DFT results

## α-AlF$_3$(01$\bar{1}$2) with one extra AlF$_3$ formula unit, ligand transfer F* + GeCl4 → Cl* + GeFCl3, which hands Cl to the added Al atom (originally bonded to 5 F), 1.92 nm^2 surface supercell
r2SCAN+rVV10 results
remark: this method missed its lab check on barriers; a higher saddle may lie on the way; a lower path may exist; the barrier may be largely the molecule's release from another site
intrinsic barrier from the adsorbed state: 1.39 eV
E$_{TS}$ relative to the separated reactants: 0.67 eV
reverse activation barrier relative to the adsorbed products: 0.41 eV